Simulation summary

| Crystal | Space group | System | Functional | Result |
|---|---|---|---|---|
| RuCo3Cu2 | Pmmm | - | MS2 | net moment 0.98 μB per atom |
| orthorhombic Hf1 O5 W1 | Pmn21 | - | PBE | volume 14.5 Å³ per atom |
| Hf2TiVO8 | Cm | -2.25% uniaxial strain along [001], other dimensions held | r2SCAN | largest spin moment on one atom 1.004 μB; uniaxial stress, positive in tension -6.808 GPa |
| La3YO6 | Cm | - | PBE | energy of formation -3.45 eV per atom |
| cubic Cs2 F6 Si1 | Fm-3m | at p = 5 GPa | CHGNet 0.3.0 (machine-learned potential) | lowest optical phonon at the zone centre (negative if imaginary) 73.17 cm⁻¹ |
| cubic Ge3 N4 | I-43d | at p = 15 GPa | PET-OMat-S (machine-learned potential) | volume 10.8 Å³ per atom |
| tetragonal Li2 Ta1 Te2 | P-4m2 | - | PBE | energy of formation -0.20 eV per atom |
| rhombohedral Ge4 N8 Si1 Sn1 | R3m | - | revPBE | volume 10.6 Å³ per atom |